manganese(II) oxide (I-4m2, no. 119), +1.5% biaxial strain in the (001) plane, other dimensions held
functional: LDA
mean NN distance: 1.967 Å
minimum distance from O to its nearest neighbors: 1.967 Å
maximum distance from O to its first-shell neighbors: 1.967 Å

ordered PtNiGe0.5Si1.5 (Pm, no. 6), +1.6% biaxial strain in the (100) plane, other dimensions held
functional: PBE
mean NN distance: 2.391 Å
minimum distance from Ni to its nearest neighbors: 2.337 Å
maximum distance from Ni to its first-shell neighbors: 3.072 Å

ZnCd3S4 (Cm), +3% uniaxial strain along [001], other dimensions held
functional: PBEsol
mean NN distance: 2.444 Å
minimum distance from S to its nearest neighbors: 2.363 Å
maximum distance from S to its first-shell neighbors: 2.582 Å

TiMo3S5Se3 (P3m1, no. 156), on the lattice of Hf3TiS5Se3
functional: rVV10
mean NN distance: 2.541 Å
average distance from the Mo site to its 6 nearest neighbors: 2.563 Å